Simulation summary

AgCrHfSe4 (Imma) was studied in DFT (r2SCAN), where its avg. Bader charge (Ag) equals 0.37 e, its avg. Bader charge (Cr) equals 1.28 e, its avg. Bader charge (Hf) equals 2.13 e and its avg. Bader charge (Se) equals -0.94 e. Fr2MnV2O6Br2 (Cmm2) was studied in r2SCAN+U, where its mh* (∥ a) equals 7.7 m_e and its hole effective mass along the c axis equals 12 m_e. Within DFT (r2SCAN), Rb3Be2F8 (R-3m) is found to have a 4p-projected electron count per Rb site in the occupied bands of 6.0, an occupied Rb 4p band center relative to the Fermi level of -6.38 eV, a 2p-projected electron count per F site in the occupied bands of 5.6 and an occupied F 2p band center relative to the Fermi level of -1.25 eV. Within r2SCAN+SOC, monoclinic Ca₃(SO₄)₃·2H₂O (C2) is found to have a spin-orbit-induced spin splitting in the valence band of 0.00 meV and a conduction band spin-splitting energy of 0.00 meV. Within r2SCAN+rVV10, monoclinic C₁₆H₁₂I₂MnN₈ (C2/c) is found to have a size of the spin moment per manganese atom with spin-orbit interaction included of 4.23 μ_B and a total spin magnetic moment with spin-orbit coupling of 5.00 μB per formula unit. monoclinic Au₈Pd₂Pt (C2/m) was studied in DFT (r2SCAN), where its mean Pd Bader volume equals 15.3 Å3, its mean Pt Bader volume equals 17.2 Å3 and its mean Au Bader volume equals 17.1 Å3. Within r2SCAN+rVV10, monoclinic La₄N₂Te₃ (C2/m) is found to have a calculated min. direct gap (incl. SOC) of 1.38 eV. tetragonal BiMoO₆Sn (P4₂nm) was studied in r2SCAN+U, where its average electron effective mass equals 2.70 m_e. orthorhombic CaP₂Sr₂ (Cmc2₁) was studied in r2SCAN+rVV10 shifted to the HSE06 gap, where its calculated absorption threshold measured from the band-gap energy equals 0.03 eV, its lowest photon energy with direct absorption coefficient α_dir ≥ 10 μm⁻¹ equals 2.94 eV, its α_direct at λ = 589 nm equals 0.00 per μm and its ideal solar cell efficiency for a 0.5 μm thick absorber with direct absorption only equals 18.7 %. Within DFT (r2SCAN), Zr2NbZn6 (P6/mmm) is found to have a real part of the dielectric function at 633 nm of 2.4 and an imaginary part of the dielectric function at 633 nm of 20. monoclinic GdO₈RbW₂ (C2/c) was studied in DFT (r2SCAN), where its maximum spin moment within an atomic sphere equals 6.87 μ_B. Within DFT (r2SCAN), the 237Np nuclear gamma resonance (NGR) spectrum of rhombohedral Ca₂MnNpO₆ (R3̄) is found to have a Np Mössbauer isomer shift with respect to NpAl₂ of -56 mm/s.